formula & system & functional & remark & result \\
\hline
Si–O bond scission in Si(OSiH₃)₂F-OSiH₃, a molecular model of SiO₂, via acidic hydrolysis with H₃O⁺ in water & 3 additional explicit H₂O, etchant at 1 mol L⁻¹, associative reaction path & PBE0-D3(BJ)/SMD//B3LYP-D4 & this method missed its lab check; probably too high, as the hydronium must stay beside the bond & G_rel of the reactant complex (RC) at 25 °C, with the infinitely separated reactants set to zero 36.7 kJ/mol; ΔG_TS1 relative to the sum of the isolated reactants (Si–O bond making, T = 25 °C) 79.3 kJ/mol; ΔG of the adduct intermediate with respect to the separate reactants at 25 °C 76.8 kJ/mol; ΔG(TS2, Si–O cleavage + 2 H transfers) vs. separated reactants at 25 °C 105.6 kJ/mol; relative free energy of the product complex (PC) at 25 °C, with the sum of the isolated reactants set to zero 47.2 kJ/mol \\
B at the Σ7 (21-30)[0001] symmetric tilt grain boundary in hcp Ru & one solute atom per 0.61 nm² & DFT-r2SCAN & this method missed its lab check & ΔE_seg for the lowest-energy segregation site, bulk Ru interstitial reference (negative = attractive) -1.95 eV \\
a-InGaZnO (In:Ga:Zn = 2:1:1) & O atom (bonded to 1 In and 2 Ga; 3.80 Å from the defect) at interstitial H (charge -1; as a hydroxyl; nearest metals Zn at 2.1 Å, Zn at 2.3 Å, Ga at 2.3 Å, In at 2.7 Å and In at 3.0 Å) & HSE06 on r2SCAN geometries & such values missed their lab check; a learned potential made the glass; it may ionize in a larger cell; metals trap two of the electrons, and in HSE06 such forms are almost never as stable as charge +1 & nuclear quadrupole coupling constant C_Q of ¹⁷O 5.98 MHz \\
the aqueous oxidation of the Ge-Ge bond of GeH(GeH3)2-GeH3 (a cluster model of germanium) by H2O2 & 3 further explicit waters, etchant at 1 mol/L, one-step oxidation & ωB97M-V/SMD//B3LYP-D4 & this method missed its lab check & electronic energy of the entrance-channel complex relative to the separated-reactant asymptote -26.4 kJ/mol; electronic energy of the product complex relative to the isolated reactants -377.2 kJ/mol \\